{"compound": "tetragonal As4 Cd1 Ge2 Mg1", "space_group": "I-4", "system": "neutral native cadmium interstitial, 32-atom cell, from the pure elements", "method": "PBEsol", "remark": "doubtful: it includes the strain energy of another functional's geometry", "E_f [eV]": 1.43}
{"compound": "monoclinic H1 Na1 S1", "space_group": "P21/m", "system": "(110) surface plane, 8.7 Å film", "method": "r²SCAN", "ionization potential (IP) [eV]": 5.27}
{"compound": "tetragonal Bi1 Sb1 Sr4", "space_group": "I4mm", "method": "SevenNet-0 (machine-learned potential)", "K_0 [GPa]": 23}
{"compound": "tetragonal As1 In3 Sb2", "space_group": "I-4m2", "system": "(100) surface plane, 4.5 Å film", "method": "LDA", "theoretical band-gap energy [eV]": 0.79}